First-principles data

Calculations on the (001) surface of Ta3Al2C [P4132] (7.0 Å film) with HISS yield a WF of 4.13 eV.
Calculations on a (110)-oriented Al₂InTi₃ surface [P4/mmm] (6.1 Å thick film) with DFT-HSE06 yield a WF of 4.24 eV.
Calculations on a (110)-oriented Ni₅PdFe₄ surface [Pmmm] (8.2 Å thick film) with DFT (LDA) yield a WF of 5.00 eV.
Calculations on a (100)-oriented nickel arsenic sulfide surface [Pca2₁] (8.4 Å thick film) with DFT-HSE06 yield a WF of 5.11 eV.
Calculations on a (001)-oriented PdSrP surface [P2₁3] (9.5 Å thick film) with DFT-HSE06 yield a WF of 3.56 eV.
Calculations on a (100)-oriented Co₂Y₂Mg₃ surface [Cmmm] (3.7 Å thick film) with DFT-r2SCAN yield a WF of 3.31 eV.
Calculations on a (100)-oriented In₂Ag₂AuPd₂ surface [C2/m] (13.7 Å thick film) with DFT-PBEsol yield a WF of 4.25 eV.
Calculations on a (100)-oriented AlPtCa surface [Pnma] (3.5 Å thick film) with r2SCAN+D3(BJ)-ATM+SOC yield a WF of 3.58 eV.